Computed values

Calculations on a P dopant on a Si site adjacent to a N dopant on an O site in ZrSiO<sub>4</sub> [I4<sub>1</sub>/amd] (charge -1, spin 1/2, about C1 symmetry, nucleus: Zr with 8 O at 2.20 to 2.32 Å, with the most spin) with r²SCAN on HSE06 geometries (remark: not checked against measurements; this charge is never the stable one) yield a quadrupole coupling eQVzz/h of ⁹¹Zr of -45.5 MHz.
Calculations on a Si dopant on a B site adjacent to an O dopant on a N site in BN [F-43m] (charge +1, spin 1/2, about Cs symmetry, nucleus: B with 4 N at 1.55 to 1.57 Å, 2.39 Å from the atom with the most spin, mean of 2 alike) with HSE06 (remark: this charge is never the stable one; the sign means little, as η is near 1) yield a quadrupole coupling eQVzz/h of ¹¹B of -0.21 MHz and a field-gradient asymmetry η of 0.92.